Compound; Symmetry; Case; Theory; Remark; Result; measured
VMo5; Cmmm, No. 65; -; r2SCAN+SOC; -; DOS within ~0.2 eV of E_F 0.498 states/eV per atom; -
K2SnTeO6; R3, No. 146; -; RPA@r2SCAN; -; ΔH_f -1.73 eV/atom; -
ordered Hf0.5Zr0.5B2; P6/mmm, No. 191; -; PBEsol; -; ΔH_f -1.09 eV/atom; -
cubic diamond (carbon); -; uniaxially strained by +2.4% along [111]; r2SCAN+D4; -; "lowest q = 0 optical phonon frequency ν_opt (minus sign if imaginary) 1256 1/cm; average electronic part of the relative permittivity 5.826; static refractive index n(0) averaged over directions 2.414; birefringence (n_e − n_o) 0.072"; "unstrained C (diamond, Fd-3m): electronic permittivity 5.7 (from n squared), refractive index 2.417 (white light); unstrained C (graphite, P63/mmc): size of the birefringence 0.5 (single crystal)"
Cu2ScAlSe4; I-42m, No. 121; -; PBEsol; without LO-TO splitting; highest-frequency Γ mode without LO–TO splitting 348 1/cm; -
Sc2ZrPdPt2; C2/c, No. 15; ε_biax = +1% in the (001) plane; HSE06; -; "DOS within ~0.4 eV of E_F 0.376 states/eV per atom; total energy per atom referenced to zero strain 2.752 meV/atom; direction-averaged in-plane stress σ_ip (positive for tension) 2.377 GPa"; -
ordered Sr3As1.5P0.5; Cm, No. 8; -; r2SCAN; doubtful: it relaxed to a cell whose proportions differ from the given one's by over 8%; "m_h* (harmonic average over directions) 0.530 m_e; highest Γ-point phonon frequency of the simulation cell 231.4 1/cm; excess enthalpy over a mechanical mixture of P-3m1 Sr3P2 and P-3m1 Sr3As2 1.383 meV/atom"; -
Ga5P3As2; Imm2; -; WC; doubtful: it includes the strain energy of another functional's geometry; ΔH_f -0.36 eV/atom; -